Simulation summary

surface step AlH(CH3)2I* + TaI4* → Al(CH3)2I* + TaHI4* on the aluminum-terminated (110) face of Al3Ta; RPBE//rev-vdW-DF2 (remark: this method puts whole depositions too far uphill); reaction energy E_rxn, non-interacting separate adsorbates: 0.13 eV
Gd-doped wurtzite Ga0.75Sc0.25N with Gd on 16.7% of cation sites, zero stress, one Ga28Sc12Gd8N48 special quasirandom structure (SQS); HSE06 hybrid DFT (remark: not checked against measurements); ε_⊥^S (static, E ⊥ c): 11.22; static relative permittivity ε_r along c at constant strain: 14.92
clean TiN(100) surface, surface Ti atom (bonded to 5 N, and to N of the adsorbate; 0.1 Å above the adsorbate-free surface's top heavy atom) beside intact adsorbed pyridine, coverage 0.86 × 10¹⁴ cm⁻²; RPBE ΔSCF on r2SCAN+rVV10 geometries (remark: its lab check passed, but had no case like this; its calibration, in a metal, may not carry over); Ti 2p3/2 core-electron binding energy (CEBE) from E_F on a scale anchored to one measured line: 455.07 eV
free pair of neutral hydrogen and cesium atoms, lowest state found, referenced to the free atoms; scalar-relativistic CCSD(T) (remark: not checked against measurements); V(r = 0.05 Å): 10209.3 eV; V(r = 0.07 Å): 6371.4 eV; V(r = 0.1 Å): 3698.7 eV; V(r = 0.125 Å): 2567.0 eV; V(r = 0.15 Å): 1885.0 eV; V(r = 0.2 Å): 1134.9 eV